According to hybrid DFT (HSE06), the H–F complex (H_i–F_i) in quartz (SiO2) in P3221 (charge +1, spin 1/2, about C1 symmetry, nucleus: O with 2 Si at 1.62 Å, 2.86 Å from the atom with the most spin) (remark: HSE06, which gave the structure, may spread the hole too far) has a ¹⁷O principal hyperfine coupling constant (smallest in magnitude) of -1.31 MHz, a ¹⁷O principal hyperfine coupling constant (middle by magnitude) of -1.45 MHz, a principal component of A(¹⁷O) with the largest absolute value of -9.24 MHz and a core-polarization contribution to the ¹⁷O isotropic hyperfine coupling constant of 1.85 MHz.
According to hybrid DFT (HSE06), a vacancy of O in theta-Al2O3 in C2/m (charge -1, spin 1/2, on the O site with 3 Al at a mean 1.79 Å, about Cs symmetry, nucleus: O with 3 Al at 1.75 to 1.90 Å, 1.9 Å from the atom with the most spin, mean of 2 alike) has a ¹⁷O principal hyperfine coupling constant (smallest in magnitude) of -37.4 MHz, a ¹⁷O principal hyperfine coupling constant (middle by magnitude) of -37.5 MHz, a principal component of A(¹⁷O) with the largest absolute value of -48.2 MHz and a core-polarization contribution to the ¹⁷O isotropic hyperfine coupling constant of 2.06 MHz.
According to hybrid DFT (HSE06), a Fe atom occupying a Sn lattice site (Fe_Sn) in rutile SnO2 (charge 0, spin 2, about D2h symmetry, nucleus: O with 2 Sn at 2.03 to 2.04 Å and 1 Fe at 2.06 Å, 2.06 Å from the atom with the most spin, mean of 2 alike) has a ¹⁷O principal hyperfine coupling constant (smallest in magnitude) of -15.6 MHz, a ¹⁷O principal hyperfine coupling constant (middle by magnitude) of -17.8 MHz, a principal component of A(¹⁷O) with the largest absolute value of -26.7 MHz and a core-polarization contribution to the ¹⁷O isotropic hyperfine coupling constant of 3.32 MHz.
At the hybrid DFT (HSE06) level, a W atom occupying a Hf lattice site (W_Hf) in monoclinic HfO2 (charge -2, spin 1, about C1 symmetry, nucleus: O with 3 Hf at 2.14 to 2.20 Å and 1 W at 2.36 Å, 2.36 Å from the atom with the most spin) (remark: this charge is never the stable one) shows a ¹⁷O principal hyperfine coupling constant (smallest in magnitude) of -4.96 MHz, a ¹⁷O principal hyperfine coupling constant (middle by magnitude) of -7.55 MHz, a principal component of A(¹⁷O) with the largest absolute value of -10.7 MHz and a core-polarization contribution to the ¹⁷O isotropic hyperfine coupling constant of 0.93 MHz.
At the hybrid DFT (HSE06) level, Cu on Ti's site in rutile TiO2 in P42/mnm (charge -2, spin 1/2, about C2h symmetry, nucleus: O with 2 Ti at 1.85 Å and 1 Cu at 2.09 Å, 2.09 Å from the atom with the most spin, mean of 2 alike) shows a ¹⁷O principal hyperfine coupling constant (smallest in magnitude) of -6.36 MHz, a ¹⁷O principal hyperfine coupling constant (middle by magnitude) of -6.60 MHz, a principal component of A(¹⁷O) with the largest absolute value of -13.3 MHz and a core-polarization contribution to the ¹⁷O isotropic hyperfine coupling constant of 1.21 MHz.
At the hybrid DFT (HSE06) level, the H–H complex (H_i–H_i) in A-La2O3 (charge -1, spin 1/2, about C2 symmetry, nucleus: O with 4 La at 2.36 to 2.45 Å and 1 H at 2.46 Å, 2.46 Å from the atom with the most spin, mean of 2 alike) (remark: this charge is never the stable one) shows a ¹⁷O principal hyperfine coupling constant (smallest in magnitude) of -2.47 MHz, a ¹⁷O principal hyperfine coupling constant (middle by magnitude) of -2.56 MHz, a principal component of A(¹⁷O) with the largest absolute value of -31.4 MHz and a core-polarization contribution to the ¹⁷O isotropic hyperfine coupling constant of 8.20 MHz.
According to hybrid DFT (HSE06), a vacancy of O in HfZrO4 in Pc (polar orthorhombic phase, Hf and Zr in alternate (001) planes, charge +1, spin 1/2, on the O site with 1 Hf and 2 Zr at a mean 2.11 Å, about C1 symmetry, nucleus: O with 2 Zr at 2.06 to 2.13 Å and 1 Hf at 2.15 Å, 2.13 Å from the atom with the most spin) has a ¹⁷O principal hyperfine coupling constant (smallest in magnitude) of -5.58 MHz, a ¹⁷O principal hyperfine coupling constant (middle by magnitude) of -5.74 MHz, a principal component of A(¹⁷O) with the largest absolute value of -15.2 MHz and a core-polarization contribution to the ¹⁷O isotropic hyperfine coupling constant of 2.24 MHz.
According to hybrid DFT (HSE06), an Ag atom occupying a Zn lattice site (Ag_Zn) in wurtzite ZnO (charge +1, spin 1, about Cs symmetry, nucleus: O with 3 Zn at 1.95 to 2.00 Å and 1 Ag at 2.09 Å, 2.09 Å from the atom with the most spin, mean of 2 alike) has a ¹⁷O principal hyperfine coupling constant (smallest in magnitude) of -2.02 MHz, a ¹⁷O principal hyperfine coupling constant (middle by magnitude) of 4.87 MHz, a principal component of A(¹⁷O) with the largest absolute value of -38.4 MHz and a core-polarization contribution to the ¹⁷O isotropic hyperfine coupling constant of 14.2 MHz.
According to hybrid DFT (HSE06), the vacancy–Zn complex (Vac_In–Zn_In) in bixbyite In2O3 (charge -1, spin 1/2, on the In site with 6 O at a mean 2.18 Å and the In site with 6 O at a mean 2.19 Å, about C1 symmetry, nucleus: O with 1 Zn at 2.13 Å and 3 In at 2.17 to 2.20 Å, 2.88 Å from the atom with the most spin) has a ¹⁷O principal hyperfine coupling constant (smallest in magnitude) of -1.40 MHz, a ¹⁷O principal hyperfine coupling constant (middle by magnitude) of -1.57 MHz, a principal component of A(¹⁷O) with the largest absolute value of -9.09 MHz and a core-polarization contribution to the ¹⁷O isotropic hyperfine coupling constant of 1.90 MHz.
According to hybrid DFT (HSE06), a C atom occupying an O lattice site (C_O) in monoclinic ZrO2 in P21/c (charge -1, spin 1/2, on the O site with 4 Zr at a mean 2.21 Å, about C1 symmetry, nucleus: O with 4 Zr at 2.14 to 2.28 Å, 2.68 Å from the atom with the most spin) (remark: this charge is never the stable one) has a ¹⁷O principal hyperfine coupling constant (smallest in magnitude) of -1.63 MHz, a ¹⁷O principal hyperfine coupling constant (middle by magnitude) of -2.04 MHz, a principal component of A(¹⁷O) with the largest absolute value of -14.7 MHz and a core-polarization contribution to the ¹⁷O isotropic hyperfine coupling constant of 3.17 MHz.
According to hybrid DFT (HSE06), a Zn vacancy defect (Vac_Zn) in InGaZnO4 in P2/m (Ga and Zn ordered in rows, charge +1, spin 1/2, about C1 symmetry, nucleus: O with 1 O at 1.32 Å, 1 Ga at 2.03 Å and 1 Zn at 2.18 Å, 1.32 Å from the atom with the most spin) (remark: the state is in doubt) has a ¹⁷O principal hyperfine coupling constant (smallest in magnitude) of 20.7 MHz, a ¹⁷O principal hyperfine coupling constant (middle by magnitude) of 25.5 MHz, a principal component of A(¹⁷O) with the largest absolute value of -166 MHz and a core-polarization contribution to the ¹⁷O isotropic hyperfine coupling constant of 51.1 MHz.
At the hybrid DFT (HSE06) level, the H–vacancy complex (H_i–Vac_O) in Si2N2O in Cmc21 (charge -2, spin 1/2, about C1 symmetry, nucleus: O with 2 Si at 1.62 to 1.64 Å, 3.73 Å from the atom with the most spin) shows a ¹⁷O principal hyperfine coupling constant (smallest in magnitude) of -5.21 MHz, a ¹⁷O principal hyperfine coupling constant (middle by magnitude) of -5.25 MHz, a principal component of A(¹⁷O) with the largest absolute value of -11.8 MHz and a core-polarization contribution to the ¹⁷O isotropic hyperfine coupling constant of 1.56 MHz.